First-principles data

Calculations on Ni₅AuSn₂ (Amm2) with r2SCAN yield a mean atomic volume of 13.6 Å³/atom. With PBEsol, we obtain for A15 V₃Ir (Pm3̄n) (+3% [001] uniaxial strain) (remark: without LO-TO splitting) a highest phonon wavenumber at q = 0 (without LO–TO splitting) of 335 cm⁻¹. With MS-B86bl, we obtain for Ag (silver) (Fm3̄m) an electronic DOS in a window of about ±0.4 eV centered on the Fermi energy of 0.263 states/eV per atom. Calculations on SrOs₂O₆ (P3̄1m) (ε_biax = +1.5% in the (0001) plane) with LDA (remark: without LO-TO splitting) yield a highest phonon wavenumber at q = 0 (without LO–TO splitting) of 686 cm⁻¹.